Compound  System  Theory  Remark  Reaction enthalpy at 298 K [eV]
reaction MoO2Cl2(g) + 3/2 HCHO(g) → Mo(s) + 3/2 CO2(g) + 2 HCl(g) + 1/2 H2O(g)  -  ωB97M-V with measured sublimation enthalpies  this method missed its lab check  -1.79
reaction RuCl4(g) + Si2H6(g) → Ru(s) + 2 SiCl2(g) + 3 H2(g)  -  CCSD(T) with measured sublimation enthalpies  -  -3.15
the reaction IrCl(CO)3(g) + 1/4 [AlH(CH3)2]2(g) → Ir(s) + 1/2 Al(CH3)Cl2(g) + 3 CO(g) + 1/2 CH4(g)  -  ωB97M(2) with measured sublimation enthalpies  the same calculation in ωB97M-V missed its lab check  0.54
reaction Rh(EtCp)(chd)(g) + 26 H2O(g) → Rh(s) + 13 CO2(g) + 69/2 H2(g)  chd: 1,3-cyclohexadiene  CCSD(T) with measured sublimation enthalpies  -  11.09
TiSi(s) growth from TiBr4 and Si3H8 vapors with 2 SiBr2 and 4 H2 as gaseous by-products per formula unit  -  ωB97M-V with measured sublimation enthalpies and rev-vdW-DF2's formation energy of the solid  this method missed its lab check  1.40
the reaction Ni(PF3)4(g) + 2/3 Si3H8(g) → NiSi2(s) + 4 PF3(g) + 8/3 H2(g)  -  CCSD(T) with measured sublimation enthalpies and rev-vdW-DF2's formation energy of the solid  -  0.08
reaction Ti(C6H6)2(g) + 3/2 [AlI3]2(g) + 9/2 H2(g) → Al3Ti(s) + 2 C6H6(g) + 9 HI(g)  -  CCSD(T) with measured sublimation enthalpies and rev-vdW-DF2's formation energy of the solid  -  8.71
reaction CoCp(CO)2(g) + 2 SiH2I2(g) → CoSi2(s) + 5/2 C2H2(g) + 2 CO(g) + 4 HI(g)  -  ωB97M-V with measured sublimation enthalpies and rev-vdW-DF2's formation energy of the solid  this method missed its lab check  5.46